Calculated properties

Within r2SCAN, a free-standing 0.45 nm diameter [10-10] nanowire of TaSi2 (P6222) (9 atoms per repeat, as Ta3Si6) (remark: partly reconstructed from the ideal cut) is found to have a density of states at the Fermi level of 0.481 states/(eV atom).
Within RPBE, B on a lattice site next to Si on a lattice site in Ge (at the measured lattice, charge -1, C3v symmetry, local vibrational mode: the 2nd highest of 4, 2-fold degenerate) is found to have a harmonic vibrational frequency (64-site supercell, single k-point) of 550 cm-1.
Be on a lattice site next to O on a lattice site in cubic diamond (C) (net magnetization 1 μB (q = +1), 0 μB (q = 0)) was studied in HISS (remark: such barriers missed their lab check, and real ones can be far lower), where its ΔE_b for h⁺ capture (Marcus), initial charge state 0 equals 0.02 eV.
Within RPBE//rev-vdW-DF2, the reaction Cu(hfac)(vtms)* → Cu(vtms)* + hfac* on Al-terminated θ-CuAl2(001) precovered with 1.6 hfac per nm² (1.83 nm² cell, hfac: hexafluoroacetylacetonate, vtms: vinyltrimethylsilane, SiC5H12) (remark: the layer rearranges into a higher form than its reference, and a lower one may exist; it binds differently on the clean surface) is found to have a change in apparent activation energy relative to the clean surface, both measured from the gas phase of 2.47 eV.
The reaction W-O + H2S → W-SH + H-O of one molecule with one W-O bond in amorphous phase of WO3 (one bond selected for low E_TS, r = 1.94 Å, CN(attacked W) = 5 O, CN(leaving O) = 2 W, θ(W–O–W) = 105°) was studied in PBE0-D3(BJ) on r2SCAN+rVV10 geometries (remark: barely checked against measurements; a learned potential made the glass; other bonds change too; its cells are open ones, with large voids; probably about 0.2 eV too low, to judge by coupled cluster on molecules; the search is unsure in glasses with a metal; the attacked bond doesn't fully break; counted from a lower form of the glass), where its saddle-point energy (isolated molecule + pristine glass taken as zero) equals -0.22 eV.
Within HSE06, Si incorporated on the Ga sublattice next to Te incorporated on the P sublattice in gallium phosphide GaP (global-minimum configuration found for each charge state) (remark: the pair may not be bound; not checked against measurements) is found to have a Fermi level above E_V at which the stable charge state changes between +2 and 0, for a hydrostatic volume change of -1.5% of 1.468 eV, a Fermi level above E_V at which the stable charge state changes between +2 and 0, for a hydrostatic volume change of +1.5% of 1.488 eV, an ε(+2/0) − E_VBM at -2% (001) biaxial strain, lowest-energy orientation of 1.378 eV, an ε(+2/0) − E_VBM at +2% (001) biaxial strain, lowest-energy orientation of 1.354 eV, an ε(+2/0) − E_VBM for the lowest-energy orientation under [110] uniaxial stress at -1% strain of 1.409 eV and an ε(+2/0) − E_VBM for the lowest-energy orientation under [110] uniaxial stress at +1% strain of 1.443 eV.
an O-vacancy defect with H and F added, near the a-Al2O3/a-InGaZnO4 heterointerface (z = 5.1 Å into amorphous Al2O3, with z = 0 at interface 1) was studied in HISS (remark: one site in one model; one charge is only metastable; the same calculation in HSE06 missed its lab check), where its E_t − E_v (+2/+1), a-InGaZnO4 equals 6.46 eV and its E_t − E_v (+2/0), a-InGaZnO4 equals 4.20 eV.
A Zn atom (bonded to 5 O; 3.71 Å from the defect) at an O vacancy (charge 0; the missing O was bonded to 2 Ga and 1 Zn; nearest metals Ga at 1.4 Å, Ga at 1.6 Å, Zn at 2.4 Å, Ga at 3.1 Å and Ga at 3.3 Å) in amorphous Ga-Zn oxide (Ga:Zn = 2:1) was studied in r2SCAN (remark: such values missed their lab check; a learned potential made the glass), where its electric quadrupole interaction constant C_Q(⁶⁷Zn) equals 22.7 MHz and its quadrupole asymmetry parameter η equals 0.49.
a zb-GaN supercell with Mg substituted at 18.8% of the cation positions and 6.25% of the N positions emptied to compensate (fully relaxed Ga39Mg9N45 supercell, one special quasi-random structure) was studied in r2SCAN+rVV10, where its effective coordination number around Ga equals 3.8, its average bond length of Ga equals 1.939 angstrom, its effective coordination number around Mg equals 3.3, its average bond length of Mg equals 2.006 angstrom, its effective coordination number around N equals 3.9 and its average bond length of N equals 1.949 angstrom.
Sc incorporated on the Sn sublattice in rutile SnO2 (charge +1, spin 1, about C2v symmetry, nucleus: Sn with 6 O at 2.04 to 2.09 Å, 4.81 Å from the atom with the most spin, mean of 4 alike) was studied in HSE06 (remark: the isotropic part lacks core polarization), where its tin-119 hyperfine tensor eigenvalue with the smallest absolute value equals 7.37 MHz, its principal ¹¹⁹Sn hyperfine coupling constant of intermediate magnitude equals 8.50 MHz and its largest-magnitude ¹¹⁹Sn A-tensor principal component equals 8.61 MHz.
the reaction of SiBr3OH with H2O to form SiBr2(OH)2 and HBr in the gas phase was studied in transition-state theory with Eckart tunneling on ωB97M-V//ωB97X-D3(BJ) (remark: this method missed its lab check on rates; part of the path wasn't followed, so the barrier may be higher), where its log10 of the reaction efficiency k/k_coll at 100 °C in the high-pressure limit equals -13.0, its log10 of the reaction efficiency k/k_coll at 200 °C in the high-pressure limit equals -11.4, its log10 of the reaction efficiency k/k_coll at 300 °C in the high-pressure limit equals -10.3 and its log10 of the reaction efficiency k/k_coll at 400 °C in the high-pressure limit equals -9.5.
A C atom (bonded to 3 H and C) of intact adsorbed acetic acid on Pd(111) (clean surface) (areal coverage of 0.95 per square nanometer) was studied in PBEsol ΔSCF on r2SCAN+rVV10 geometries (remark: not checked against measurements; the hole is probably overscreened in this small cell; a charge-transfer final state, so the main line may lie higher), where its work-function-corrected C 1s BE shift (adsorbate-free surface Φ added) relative to C bonded to 3 H and C in gas-phase AcOH equals -0.63 eV.